According to RPBE, ruthenium at the coincidence-lattice interface between the (001) faces of Mo and TiN (one solute atom per 0.79 nm², matched at 8:9 surface cells, rotated by 45°, TiN strained by -0.7% and -0.7%) (remark: the same calculation in r2SCAN missed its lab check; an idealized interface, with no sites tried inside the TiN) has a Rice-Wang change in work of separation per solute atom, solute on the Mo fracture surface (negative if embrittling) of 0.82 eV.
According to r2SCAN, Cl substituting for Al at the metastable form of the Σ5 (310)[001] symmetric tilt grain boundary in θ-CuAl2 (one solute atom per 0.91 nm²) (remark: not checked against measurements; a lower structure may exist) has a free-surface minus interface segregation energy per solute atom (Rice-Wang, negative = embrittling), with the solute at its as-cleaved surface site of -1.14 eV, a W_sep(segregated) − W_sep(clean), as-cleaved solute position of -0.20 J m-2 and an energy to transfer the solute from a substitutional site in bulk CuAl2 to the free-surface site where cleavage leaves it of -3.02 eV.
At the PBEsol level, Mn at the Rh(111)/α-quartz SiO2(0001) coincidence interface with O-terminated SiO2 (one solute atom per 0.81 nm², matched at 13:4 surface cells, rotated by 13.9°, SiO2 strained by -1.5% and -1.5%) (remark: the same calculation in r2SCAN missed its lab check; an idealized interface, with no sites tried inside the SiO2; the fracture surfaces are metastable; the bare oxygen-rich face may have a lower form) shows a Rice-Wang change in work of separation per solute atom, solute on the Rh fracture surface (negative if embrittling) of 0.12 eV.
According to r2SCAN, Cu (fcc) sigma-3 (112)[1-10] symmetric tilt grain boundary containing B (one solute atom per 0.63 nm²) (remark: only its sign was checked against measurements) has a free-surface minus interface segregation energy per solute atom (Rice-Wang, negative = embrittling), with the most stable site on either fracture surface of 0.29 eV and a change in the Griffith work of interfacial separation due to the solute (most stable site on either fracture surface) of 0.07 J m-2.
According to r2SCAN, sigma-5 (210)[001] symmetric tilt grain boundary in fcc Ir with Si impurity (one solute atom per 0.83 nm²) (remark: only its sign was checked against measurements; the fracture surfaces are metastable) has a free-surface minus interface segregation energy per solute atom (Rice-Wang, negative = embrittling), with the most stable site on either fracture surface of -1.05 eV and a change in the Griffith work of interfacial separation due to the solute (most stable site on either fracture surface) of -0.20 J m-2.
At the RPBE level, interfacial C in the Ir(111)/Ta-TaN(0001) coincidence interface (Ta-terminated TaN, WC structure type) (one solute atom per 1.02 nm², matched at 16:13 surface cells, rotated by 13.9°, TaN strained by 2.7% and 2.7%) (remark: the same calculation in r2SCAN missed its lab check; an idealized interface, with no sites tried inside the TaN; the conductor would break within itself first) shows a Rice-Wang change in work of separation per solute atom, solute on the Ir fracture surface (negative if embrittling) of -0.23 eV.
According to RPBE, Cu at the Σ7 (21-30)[0001] symmetric tilt grain boundary in hcp Ru (one solute atom per 0.61 nm²) (remark: only its sign in r2SCAN was checked against measurements; the host has moments that may be an artifact) has a free-surface minus interface segregation energy per solute atom (Rice-Wang, negative = embrittling), with the solute at its as-cleaved surface site of -0.72 eV.
According to r2SCAN, Pd at the Σ3 (110) twist grain boundary in bcc Mo (one solute atom per 0.84 nm²) (remark: only its sign was checked against measurements) has a free-surface minus interface segregation energy per solute atom (Rice-Wang, negative = embrittling), with the solute at its as-cleaved surface site of -0.76 eV and a W_sep(segregated) − W_sep(clean), as-cleaved solute position of -0.14 J m-2.
According to PBEsol, Co at the coincidence-type interphase boundary between (111)-oriented Cu and (0001)-oriented, Ta-terminated trigonal Ta2N (one solute atom per 0.72 nm², matched at 13:9 surface cells, rotated by 13.9°, Ta2N strained by -1.2% and -1.2%) (remark: the same calculation in r2SCAN missed its lab check; an idealized interface, with no sites tried inside the Ta2N; the conductor would break within itself first) has a solute-induced change in the work of separation per solute atom in the Rice-Wang model, solute on the Ta2N side after fracture (negative = embrittling) of 0.14 eV.
According to PBEsol, Cl substituting for Co at the coincidence interface of Si-terminated CoSi2(111) with β-Si3N4(0001) (one solute atom per 0.49 nm², matched at 4:1 surface cells, rotated by 0°, Si3N4 strained by -1.2% and -1.2%) (remark: the same calculation in r2SCAN missed its lab check; an idealized interface, with no sites tried inside the Si3N4; the fracture surfaces are metastable) has a solute-induced change in the work of separation per solute atom in the Rice-Wang model, solute on the CoSi2 side after fracture (negative = embrittling) of -2.00 eV.
At the RPBE level, Co at the coincidence interface of Ru(0001) with bcc Ta(110) (one solute atom per 0.76 nm², matched at 6:5 surface cells, rotated by 19.5°, Ta strained by 0.2% and -1.8%) (remark: the same calculation in r2SCAN missed its lab check; an idealized interface, with no sites tried inside the Ta; the conductor would break within itself first) shows a Rice-Wang change in work of separation per solute atom, solute on the Ru fracture surface (negative if embrittling) of -0.05 eV.
According to RPBE, sigma-5 (310)[001] symmetric tilt grain boundary in fcc Rh with Cu impurity (one solute atom per 0.91 nm²) (remark: only its sign in r2SCAN was checked against measurements) has a free-surface minus interface segregation energy per solute atom (Rice-Wang, negative = embrittling), with the solute at its as-cleaved surface site of -0.09 eV.
At the r2SCAN level, interfacial Ag in the Cu(111)/N-TaN(0001) coincidence interface (N-terminated TaN, WC structure type) (one solute atom per 0.66 nm², matched at 4:3 surface cells, rotated by 30°, TaN strained by -0.6% and -0.6%) (remark: this method missed its lab check; an idealized interface, with no sites tried inside the TaN; the fracture surfaces are metastable; the host has moments that may be an artifact) shows a Rice-Wang change in work of separation per solute atom, solute on the Cu fracture surface (negative if embrittling) of -0.54 eV and a work of separation with solute minus that without, per area (solute on the Cu side of the fracture) of -0.13 J m-2.
According to RPBE, C-segregated Mo(110)/wz-AlN(000-1) coincidence interface, N-terminated (one solute atom per 0.84 nm², matched at 6:5 surface cells, rotated by 19.5°, AlN strained by 1.4% and -0.6%) (remark: the same calculation in r2SCAN missed its lab check; an idealized interface, with no sites tried inside the AlN; includes a transfer of charge that parted faces wouldn't have) has a solute-induced change in the work of separation per solute atom in the Rice-Wang model, solute on the AlN side after fracture (negative = embrittling) of -1.77 eV.
According to RPBE, Sb substituting for Si at the (011) twin boundary in C54 TiSi2 (one solute atom per 1.13 nm², with a the shortest axis and c the longest) (remark: not checked against measurements) has a free-surface minus interface segregation energy per solute atom (Rice-Wang, negative = embrittling), with the most stable site on either fracture surface of -1.76 eV.
At the RPBE level, interstitial O at the metastable form of the coincidence interface of Si-terminated NiSi2(111) with N-terminated TiN(111) (one solute atom per 0.88 nm², matched at 7:12 surface cells, rotated by 10.9°, TiN strained by -2.8% and -2.8%) (remark: the same calculation in r2SCAN missed its lab check; an idealized interface, with no sites tried inside the TiN; the clean interface may be only metastable; a lower, rearranged form isn't counted; the fracture surfaces are metastable; a lower, rearranged form on a fracture surface isn't counted; the conductor would break within itself first) shows a solute-induced change in the work of separation per solute atom in the Rice-Wang model, solute on the TiN side after fracture (negative = embrittling) of 1.39 eV.
According to r2SCAN, P substituting for Co at the coincidence interface of Si-terminated CoSi2(111) with Ru(0001) (one solute atom per 0.86 nm², matched at 7:13 surface cells, rotated by 5.2°, Ru strained by 2% and 2%) (remark: this method missed its lab check; an idealized interface, with no sites tried inside the Ru; the conductor would break within itself first) has a Rice-Wang change in work of separation per solute atom, solute on the Ru fracture surface (negative if embrittling) of -1.46 eV and a work of separation with solute minus that without, per area (solute on the Ru side of the fracture) of -0.27 J m-2.
At the r2SCAN level, B_Si at the (211) twin boundary in C11b MoSi2 (one solute atom per 0.85 nm²) (remark: not checked against measurements) shows a free-surface minus interface segregation energy per solute atom (Rice-Wang, negative = embrittling), with the most stable site on either fracture surface of 0.41 eV, a change in the Griffith work of interfacial separation due to the solute (most stable site on either fracture surface) of 0.08 J m-2 and a segregation energy at the free surface for the solute in its preferred site on either fracture surface, zero at a substitutional site in bulk MoSi2 (negative = segregates) of -0.68 eV.
According to PBEsol, S at the coincidence boundary between Ir (111) and Ti (0001) (one solute atom per 1.02 nm², matched at 16:13 surface cells, rotated by 13.9°, Ti strained by 2.7% and 2.7%) (remark: the same calculation in r2SCAN missed its lab check; an idealized interface, with no sites tried inside the Ti; the interface's composition is only metastable; a lower structure may exist; a lower, rearranged form isn't counted; the conductor would break within itself first) has a Rice-Wang change in work of separation per solute atom, solute on the Ti fracture surface (negative if embrittling) of -4.30 eV.
At the PBEsol level, Cl substituting for Al at the metastable form of the coincidence interface of Al-terminated θ-CuAl2(001) with Ta-terminated WC-type TaN(0001) (one solute atom per 1.08 nm², matched at 3:15 surface cells, rotated by 15°, TaN strained by 0.1% and -3.7%) (remark: the same calculation in r2SCAN missed its lab check; an idealized interface, with no sites tried inside the TaN; the clean interface may be only metastable; the fracture surfaces are metastable; the conductor would break within itself first) shows a solute-induced change in the work of separation per solute atom in the Rice-Wang model, solute on the CuAl2 side after fracture (negative = embrittling) of -2.86 eV.
According to r2SCAN, interstitial N at the metastable form of the coincidence interface of NiAl(110) with N-terminated wurtzite AlN(000-1) (one solute atom per 0.93 nm², matched at 8:11 surface cells, rotated by 12.4°, AlN strained by 3.7% and -2.7%) (remark: this method missed its lab check; an idealized interface, with no sites tried inside the AlN; the clean interface may be only metastable; the conductor would break within itself first; the fracture surfaces are metastable; includes a transfer of charge that parted faces wouldn't have) has a solute-induced change in the work of separation per solute atom in the Rice-Wang model, solute on the AlN side after fracture (negative = embrittling) of 0.18 eV and a shift in the work of separation per unit interface area due to segregation, for cleavage leaving the solute on AlN of 0.03 J m-2.
According to r2SCAN, N at the coherent interface of Rh(111) with Ru(0001) (one solute atom per 0.75 nm², matched at 1:1 surface cells, rotated by 0°, Ru strained by -0.6% and -0.6%) (remark: this method missed its lab check; an idealized interface, with no sites tried inside the Ru; the host has moments that may be an artifact; the conductor would break within itself first) has a Rice-Wang change in work of separation per solute atom, solute on the Rh fracture surface (negative if embrittling) of -2.08 eV and a work of separation with solute minus that without, per area (solute on the Rh side of the fracture) of -0.44 J m-2.
According to r2SCAN, Al at the coincidence interface of Ru(0001) with Ti-terminated TiN(111) (one solute atom per 1.01 nm², matched at 16:13 surface cells, rotated by 13.9°, TiN strained by 0.3% and 0.3%) (remark: this method missed its lab check; an idealized interface, with no sites tried inside the TiN; the conductor would break within itself first) has a Rice-Wang change in work of separation per solute atom, solute on the Ru fracture surface (negative if embrittling) of -0.75 eV and a work of separation with solute minus that without, per area (solute on the Ru side of the fracture) of -0.12 J m-2.
At the r2SCAN level, Mg at the coincidence interface of Cu(111) with Ti(0001) (one solute atom per 0.66 nm², matched at 4:3 surface cells, rotated by 30°, Ti strained by -0.6% and -0.6%) (remark: this method missed its lab check; an idealized interface, with no sites tried inside the Ti; the conductor would break within itself first) shows a Rice-Wang change in work of separation per solute atom, solute on the Ti fracture surface (negative if embrittling) of -0.34 eV and a work of separation with solute minus that without, per area (solute on the Ti side of the fracture) of -0.08 J m-2.
According to RPBE, RuAl (CsCl prototype), Σ3 (112)[1-10] symmetric tilt grain boundary, Mo on Ru site (one solute atom per 0.87 nm²) (remark: not checked against measurements) has a free-surface minus interface segregation energy per solute atom (Rice-Wang, negative = embrittling), with the most stable site on either fracture surface of -0.71 eV.
At the PBEsol level, interstitial B at the Σ3 (112)[1-10] symmetric tilt grain boundary in L12 Al3Sc (one solute atom per 1.64 nm²) (remark: not checked against measurements; the cut leaves faces that lie above the crystal's plain ones) shows a free-surface minus interface segregation energy per solute atom (Rice-Wang, negative = embrittling), with the solute at its as-cleaved surface site of 0.33 eV.
At the PBEsol level, P solute at the Σ9(114)[1-10] STGB in bcc W (one solute atom per 0.85 nm²) (remark: only its sign in r2SCAN was checked against measurements) shows a free-surface minus interface segregation energy per solute atom (Rice-Wang, negative = embrittling), with the solute at its as-cleaved surface site of -1.18 eV.
According to r2SCAN, substitutional S on Si sites at the (111) twin boundary of MnP-type NiSi (one solute atom per 1.14 nm²) (remark: not checked against measurements; the cut leaves faces that lie above the crystal's plain ones) has a free-surface minus interface segregation energy per solute atom (Rice-Wang, negative = embrittling), with the most stable site on either fracture surface of -1.80 eV, a change in the Griffith work of interfacial separation due to the solute (most stable site on either fracture surface) of -0.25 J m-2 and a segregation energy at the free surface for the solute in its preferred site on either fracture surface, zero at a substitutional site in bulk NiSi (negative = segregates) of -2.36 eV.
According to r2SCAN+rVV10, interstitial C at the coincidence interface of B20 CoSi(001) with two sheets of graphene (one solute atom per 0.77 nm², matched at 4:15 surface cells, rotated by 15°, graphene strained by 0.8% and -3%) (remark: the same calculation in r2SCAN missed its lab check; an idealized interface, with no sites tried inside the graphene; may not be fully relaxed; the host has moments that may be an artifact; the interface was relaxed in a higher electronic state) has a Rice-Wang strengthening energy η per solute atom (η < 0 for embrittlement, solute on the graphene side after separation) of 4.72 eV and a change in the work of separation per area (solute on the graphene fracture surface) of 0.99 J/m².
According to PBEsol, interfacial W in the Mo(110)/Ta-TaN(0001) coincidence interface (Ta-terminated TaN, WC structure type) (one solute atom per 1.05 nm², matched at 15:14 surface cells, rotated by 0.4°, TaN strained by 1.4% and -0.7%) (remark: the same calculation in r2SCAN missed its lab check; an idealized interface, with no sites tried inside the TaN) has a solute-induced change in the work of separation per solute atom in the Rice-Wang model, solute on the TaN side after fracture (negative = embrittling) of 2.02 eV.
According to r2SCAN, interfacial B in the Rh(111)/N-TaN(0001) coincidence interface (N-terminated TaN, WC structure type) (one solute atom per 1.00 nm², matched at 16:13 surface cells, rotated by 13.9°, TaN strained by 1.5% and 1.5%) (remark: this method missed its lab check; an idealized interface, with no sites tried inside the TaN; the host has moments that may be an artifact; the fracture surfaces are metastable) has a Rice-Wang change in work of separation per solute atom, solute on the Rh fracture surface (negative if embrittling) of -0.08 eV and a work of separation with solute minus that without, per area (solute on the Rh side of the fracture) of -0.01 J m-2.
At the r2SCAN level, Cl at the coincidence interface of Rh(111) with N-terminated wurtzite AlN(000-1) (one solute atom per 0.75 nm², matched at 4:3 surface cells, rotated by 30°, AlN strained by -0.1% and -0.1%) (remark: this method missed its lab check; an idealized interface, with no sites tried inside the AlN) shows a Rice-Wang change in work of separation per solute atom, solute on the Rh fracture surface (negative if embrittling) of -3.33 eV and a work of separation with solute minus that without, per area (solute on the Rh side of the fracture) of -0.71 J m-2.